Computed values

The P_N defect in Zr5Al3N (No. 193) (1 in every 4 substituted) was studied in MACE-MPA-0 (machine-learned potential), where its substitution energy equals 1.27 eV.

Within HSE, the Si_Ga defect (next to 4 Sb) in ordered GaP0.2Sb0.8 (No. 82) (1 in every 20 substituted) (remark: doubtful: it includes the strain energy of another functional's geometry) is found to have a substitution energy of 1.48 eV.